According to DFT (r2SCAN), cubic K4PaTa3O12 (Im-3m, No. 229) has an electrons per atom (filled shells, K 3p) of 6.0, a band centre from the valence band top (filled shells, K 3p) of -11.40 eV, an electrons per atom (filled shells, Pa 6d) of 1.7, a band centre from the valence band top (filled shells, Pa 6d) of -3.42 eV, an electrons per atom (filled shells, Pa 5f) of 1.5 and a band centre from the valence band top (filled shells, Pa 5f) of -2.14 eV.

At the r2SCAN+U level, monoclinic In5Np2Cl12 (C2/m, No. 12) shows an electrons per atom (filled shells, Cl 3p) of 5.4 and a band centre from the valence band top (filled shells, Cl 3p) of -4.07 eV.

According to DFT (r2SCAN), rhombohedral Hf3Fe8Ge (R3m, No. 160) has an electrons per atom (filled shells, Hf 5d) of 3.2, a band centre from the Fermi level (filled shells, Hf 5d) of -2.44 eV, an electrons per atom (filled shells, Fe 3d) of 6.8, a band centre from the Fermi level (filled shells, Fe 3d) of -2.41 eV, an electrons per atom (filled shells, Ge 4s) of 1.5 and a band centre from the Fermi level (filled shells, Ge 4s) of -9.21 eV.

According to r2SCAN+rVV10, monoclinic La6Sb2AsTe3 (C2/m, No. 12) has an electrons per atom (filled shells, La 5d) of 2.1, an electrons per atom (filled shells, La 4f) of 0.2, a band centre from the Fermi level (filled shells, La 4f) of -2.11 eV, an electrons per atom (filled shells, Sb 5s) of 1.5, a band centre from the Fermi level (filled shells, Sb 5s) of -9.27 eV and an electrons per atom (filled shells, Sb 5p) of 3.7.

At the DFT (r2SCAN) level, orthorhombic Fe3Co (Imma, No. 74) shows an electrons per atom (filled shells, Fe 3d) of 6.8, a band centre from the Fermi level (filled shells, Fe 3d) of -2.51 eV, an electrons per atom (filled shells, Co 3d) of 7.7 and a band centre from the Fermi level (filled shells, Co 3d) of -2.78 eV.

According to r2SCAN+rVV10, trigonal CsLiSnBr6 (P312, No. 149) has an electrons per atom (filled shells, Cs 5p) of 6.0, a band centre from the valence band top (filled shells, Cs 5p) of -6.60 eV, an electrons per atom (filled shells, Sn 5s) of 1.2, a band centre from the valence band top (filled shells, Sn 5s) of -7.15 eV, an electrons per atom (filled shells, Sn 5p) of 1.9 and an electrons per atom (filled shells, Br 4p) of 5.5.

According to r2SCAN+rVV10, cubic Rb6BaBr8 (Fm-3m, No. 225) has an electrons per atom (filled shells, Rb 4p) of 6.0, a band centre from the valence band top (filled shells, Rb 4p) of -8.68 eV, an electrons per atom (filled shells, Ba 5p) of 6.0, a band centre from the valence band top (filled shells, Ba 5p) of -10.51 eV, an electrons per atom (filled shells, Br 4p) of 5.8 and a band centre from the valence band top (filled shells, Br 4p) of -0.39 eV.

According to DFT (r2SCAN), orthorhombic MgRuO4 (Pnc2, No. 30) has an electrons per atom (filled shells, Ru 4d) of 5.4, a band centre from the Fermi level (filled shells, Ru 4d) of -4.86 eV, an electrons per atom (filled shells, O 2p) of 4.9 and a band centre from the Fermi level (filled shells, O 2p) of -3.42 eV.

At the DFT (r2SCAN) level, tetragonal Pt12CuIn3 (P4/mmm, No. 123) shows an electrons per atom (filled shells, Pt 5d) of 9.0, a band centre from the Fermi level (filled shells, Pt 5d) of -3.21 eV, an electrons per atom (filled shells, Cu 3d) of 9.7, a band centre from the Fermi level (filled shells, Cu 3d) of -2.21 eV, an electrons per atom (filled shells, In 5s) of 1.1 and a band centre from the Fermi level (filled shells, In 5s) of -6.61 eV.

According to DFT (r2SCAN), gamma-Ba4Ta2O9 (P63/m, No. 176) has an electrons per atom (filled shells, Ba 5p) of 5.9, a band centre from the valence band top (filled shells, Ba 5p) of -10.53 eV, an electrons per atom (filled shells, Ta 5d) of 2.4, a band centre from the valence band top (filled shells, Ta 5d) of -2.95 eV, an electrons per atom (filled shells, O 2p) of 5.1 and a band centre from the valence band top (filled shells, O 2p) of -1.61 eV.

According to r2SCAN+U, α-BaV2(P2O7)2 has an electrons per atom (filled shells, O 2p) of 5.0 and a band centre from the valence band top (filled shells, O 2p) of -4.55 eV.

According to DFT (r2SCAN), trigonal Ti3NbGa2C2 (P3m1, No. 156) has an electrons per atom (filled shells, Ti 3d) of 2.8, a band centre from the Fermi level (filled shells, Ti 3d) of -2.31 eV, an electrons per atom (filled shells, Nb 4d) of 4.1, a band centre from the Fermi level (filled shells, Nb 4d) of -2.87 eV, an electrons per atom (filled shells, Ga 4s) of 1.2 and a band centre from the Fermi level (filled shells, Ga 4s) of -5.91 eV.

At the r2SCAN+rVV10 level, Tl2PbThSe4 (P2/m) shows an electrons per atom (filled shells, Th 6d) of 2.3, an electrons per atom (filled shells, Th 5f) of 0.6, a band centre from the valence band top (filled shells, Th 5f) of -1.71 eV, an electrons per atom (filled shells, Se 4p) of 4.5 and a band centre from the valence band top (filled shells, Se 4p) of -2.37 eV.

According to r2SCAN+rVV10, Tl3Tb2HoS6 (C2/m) has an electrons per atom (filled shells, Tl 6s) of 1.9, a band centre from the valence band top (filled shells, Tl 6s) of -4.61 eV, an electrons per atom (filled shells, Tl 6p) of 0.9, an electrons per atom (filled shells, Tb 5d) of 1.8, an electrons per atom (filled shells, Ho 5d) of 1.8 and an electrons per atom (filled shells, S 3p) of 4.7.

At the r2SCAN+rVV10 level, orthorhombic Li2YCl5 (Cmcm, No. 63) shows an electrons per atom (filled shells, Y 4d) of 1.6, an electrons per atom (filled shells, Cl 3p) of 5.6 and a band centre from the valence band top (filled shells, Cl 3p) of -1.53 eV.

According to DFT (r2SCAN), tetragonal ScMnRu2 (P4/mmm, No. 123) has an electrons per atom (filled shells, Sc 3d) of 1.9, a band centre from the Fermi level (filled shells, Sc 3d) of -2.24 eV, an electrons per atom (filled shells, Mn 3d) of 5.5, a band centre from the Fermi level (filled shells, Mn 3d) of -2.73 eV, an electrons per atom (filled shells, Ru 4d) of 7.5 and a band centre from the Fermi level (filled shells, Ru 4d) of -2.11 eV.

According to DFT (r2SCAN), Sc2RuIrGa4 (Amm2) has an electrons per atom (filled shells, Sc 3d) of 1.7, a band centre from the Fermi level (filled shells, Sc 3d) of -2.14 eV, an electrons per atom (filled shells, Ru 4d) of 7.5, a band centre from the Fermi level (filled shells, Ru 4d) of -2.06 eV, an electrons per atom (filled shells, Ir 5d) of 8.1 and a band centre from the Fermi level (filled shells, Ir 5d) of -2.86 eV.

At the r2SCAN+U level, trigonal MgInMoF6 (P-31c, No. 163) shows an electrons per atom (filled shells, In 5s) of 1.9, a band centre from the valence band top (filled shells, In 5s) of -1.19 eV, an electrons per atom (filled shells, In 5p) of 0.3, a band centre from the valence band top (filled shells, In 5p) of -4.88 eV, an electrons per atom (filled shells, Mo 4d) of 3.9 and a band centre from the valence band top (filled shells, Mo 4d) of -2.79 eV.

According to r2SCAN+U, monoclinic Na2Mn2Fe(PO4)3 (C2, No. 5) has an electrons per atom (filled shells, Mn 3d) of 5.2, a band centre from the valence band top (filled shells, Mn 3d) of -2.53 eV, an electrons per atom (filled shells, Fe 3d) of 5.6, a band centre from the valence band top (filled shells, Fe 3d) of -7.42 eV, an electrons per atom (filled shells, P 3p) of 1.0 and a band centre from the valence band top (filled shells, P 3p) of -6.67 eV.

According to r2SCAN+U, NaAgPuCl5 (C2/c) has an electrons per atom (filled shells, Ag 4d) of 9.9, a band centre from the valence band top (filled shells, Ag 4d) of -2.05 eV, an electrons per atom (filled shells, Pu 6d) of 1.8, an electrons per atom (filled shells, Pu 5f) of 5.2, a band centre from the valence band top (filled shells, Pu 5f) of -0.62 eV and an electrons per atom (filled shells, Cl 3p) of 5.5.

At the r2SCAN+rVV10 level, hexagonal La3AlTiSe7 (P63, No. 173) shows an electrons per atom (filled shells, La 5d) of 1.8, an electrons per atom (filled shells, La 4f) of 0.2, a band centre from the valence band top (filled shells, La 4f) of -2.59 eV, an electrons per atom (filled shells, Al 3p) of 1.6, an electrons per atom (filled shells, Ti 3d) of 2.8 and a band centre from the valence band top (filled shells, Ti 3d) of -1.72 eV.

According to DFT (r2SCAN), Fe9Ge (C2/m) has an electrons per atom (filled shells, Fe 3d) of 6.8, a band centre from the Fermi level (filled shells, Fe 3d) of -2.37 eV, an electrons per atom (filled shells, Ge 4s) of 1.5, a band centre from the Fermi level (filled shells, Ge 4s) of -9.92 eV, an electrons per atom (filled shells, Ge 4p) of 3.4 and a band centre from the Fermi level (filled shells, Ge 4p) of -4.54 eV.

At the DFT (r2SCAN) level, tetragonal Sr2AgIn3Ga4 (P-4m2, No. 115) shows an electrons per atom (filled shells, Ag 4d) of 9.8, a band centre from the Fermi level (filled shells, Ag 4d) of -5.00 eV, an electrons per atom (filled shells, In 5s) of 1.1, a band centre from the Fermi level (filled shells, In 5s) of -6.17 eV, an electrons per atom (filled shells, In 5p) of 2.3 and a band centre from the Fermi level (filled shells, In 5p) of -3.21 eV.

At the DFT (r2SCAN) level, tetragonal ScZnGa5 (P4/mmm, No. 123) shows an electrons per atom (filled shells, Sc 3d) of 2.1, a band centre from the Fermi level (filled shells, Sc 3d) of -2.55 eV, an electrons per atom (filled shells, Zn 3d) of 9.9, a band centre from the Fermi level (filled shells, Zn 3d) of -8.40 eV, an electrons per atom (filled shells, Ga 4s) of 1.2 and a band centre from the Fermi level (filled shells, Ga 4s) of -6.37 eV.